monoclinic ZnGaInO4 [P2/m, #10], V_O–Zn_Ga center, cation-ordered cell, minimum-energy defect configuration for every charge state by HSE (remark: not checked against measurements) → relaxation volume (charge state -1, electron reservoir at the VBM) -2.9 Å³, ΔV_rel (q = -1, E_F = E_C) -6.6 Å³, dE_f/dε_∥ ((001) biaxial strain, tension positive, charge state -1, E_F = E_VBM) 42 meV/%, strain derivative of the defect formation energy under uniaxial tension along [100], charge state -1, Fermi level at the VBM 23 meV/%
a-SiO2 slab with 4.1 surface OH per nm², bis(ethylcyclopentadienyl)ruthenium adsorbed on a full inhibitor layer of butyl(dimethylamino)dimethylsilane (bound by SiMe2(nBu)(NMe2) + H* → SiC6H15* + C2H7N; 2.1 per nm²), A = 1.45 nm² per cell by transition-state theory on r2SCAN+rVV10 (remark: not checked against measurements; one patch of a glass that a learned potential made; the slab has a lower form; with estimated vibrations) → Arrhenius activation energy for molecular desorption (250 °C) 0.62 eV, log10 of the frequency factor for molecular desorption in s⁻¹ at 250 °C 18.2, lg(k_des/s⁻¹), molecular desorption, T = 150 °C 10.9, lg(k_des/s⁻¹), molecular desorption, T = 250 °C 12.3